Computed values

| Formula | Space group | System | Theory | Remark | Substitution energy E_sub [eV] |
|---|---|---|---|---|---|
| HgMg2S2Se | P3m1 | bismuth replacing selenium, 1 in 4 | PBEsol+D3 | doubtful: it includes the strain energy of another functional's geometry | 1.85 |
| TaSiC2 | P3m1 | V substituting for Si (site 3 of 3), 1 in 9 | DFT-PBE | doubtful: it includes the strain energy of another functional's geometry | -0.02 |
| PbPSe3 | P2_1/c | iodine replacing selenium (site 1 of 3), 1 in 24 | revTPSS | doubtful: it includes the strain energy of another functional's geometry | 0.91 |
| LiKTe | P4/nmm | nickel replacing lithium, under +1.5% of biaxial strain in the (001) plane, 1 in 8 | DFT-PBEsol | - | 2.73 |
| NbTa2Hf2C5 | Cm | zirconium replacing tantalum (site 2 of 2), 1 in 6 | DFT-PBE | doubtful: it relaxed to a cell whose proportions differ from the given one's by over 8% | -0.59 |
| Hg3SeTe2 | I-4m2 | sulfur replacing selenium, 1 in 5 | DFT-r2SCAN | - | 0.18 |
| ZrHfCN | R3m | tin replacing zirconium, 1 in 7 | vdW-DF-cx | doubtful: it includes the strain energy of another functional's geometry | 6.07 |
| Sb4S3Te3 | - | Sn substituting for Sb (site 2 of 2) in a sheet, 1 in 8 | PBE+D3 | doubtful: it includes the strain energy of another functional's geometry | -0.15 |
| CoKO2 | Cmme | lead replacing cobalt, 1 in 8 | DFT (LDA) | - | 0.90 |
| ZnSiN2 | P3m1 | germanium replacing nitrogen (next to 3 Si and 1 Zn), 1 in 18 | revPBE | doubtful: it includes the strain energy of another functional's geometry | 3.51 |
| SnC | P6_3mc | gallium replacing tin (site 2 of 2), 1 in 16 | PBE+D3(BJ) | doubtful: it includes the strain energy of another functional's geometry | 0.35 |
| TaWS4 | P-6m2 | I substituting for S (next to 3 Ta), 1 in 16 | PET-MAD-S 1.6 (machine-learned potential) | doubtful: it includes the strain energy of another functional's geometry | 0.86 |
| AlGa2AsSb2 | P3m1 | cadmium replacing aluminum, 1 in 4 | MS2 | doubtful: it includes the strain energy of another functional's geometry | 1.20 |
| 1T-TiS2 | P-3m1 | vanadium replacing titanium, under +1% of biaxial strain in the (0001) plane, 1 in 9 | rev-vdW-DF2 | - | 1.63 |
| Hf3CN2 | P2/m | oxygen replacing nitrogen (site 2 of 3), 1 in 8 | SevenNet-0 (machine-learned potential) | - | -1.12 |
| BiSb3Se3Te3 | Cm | arsenic replacing selenium (site 2 of 3), 1 in 9 | PET-OMat-S+D3(BJ) (machine-learned potential) | - | 0.70 |
| In4P3As | P1 | Pb substituting for In (site 1 of 4), 1 in 16 | DFT-PBEsol | doubtful | 1.31 |
| cubic Laves phase V2Hf | - | tantalum replacing hafnium, 1 in 8 | DFT (LDA) | doubtful: it includes the strain energy of another functional's geometry | -0.34 |
| SnMg2SiO6 | R3 | iron replacing silicon, 1 in 4 | DFT-PBEsol | - | 5.01 |
| Hg2SSe | P3m1 | phosphorus replacing selenium (site 2 of 3), 1 in 9 | PET-OMat-S (machine-learned potential) | - | 1.11 |
| InGaN2 | I-42d | Pb substituting for Ga, 1 in 8 | DFT-PBEsol | - | 3.34 |
| rutile RuO2 | - | phosphorus replacing oxygen, 1 in 16 | DFT-r2SCAN | - | 3.67 |
| 3C-SiC | F-43m | Ge substituting for Si, 1 in 16 | PBE+D3(BJ) | doubtful: it includes the strain energy of another functional's geometry | 1.51 |
| W2NbTaS8 | P1 | scandium replacing tungsten (site 2 of 2), 1 in 4 | PBE+D3(BJ) | - | -0.56 |